First-principles data

[hybrid DFT (HSE06)] indium vanadate-V, substitutional Cu on the vanadium site (Cu_V), 1 of 4 replaced: calculated largest energy gap near the Fermi level = 1.504 eV, calculated occupied-unoccupied gap = 1.470 eV
[hybrid DFT (HSE06)] In₄Al₂NP₅ in Pm: calculated largest energy gap near the Fermi level = 0.462 eV, calculated occupied-unoccupied gap = 0.462 eV
[HISS] ScTeI, sheet: calculated largest energy gap near the Fermi level = 2.004 eV, calculated occupied-unoccupied gap = 2.004 eV
[hybrid DFT (HSE06)] Cs₂Li₂HfSe₄ in C222, neutral Li-on-Hf antisite defect (Li_Hf), supercell of 36 atoms: calculated largest energy gap near the Fermi level = 1.926 eV, calculated occupied-unoccupied gap = 0.774 eV, net magnetic moment of the simulation cell (spin only) = 3 Bohr magnetons, maximum local spin moment = 0.546 Bohr magnetons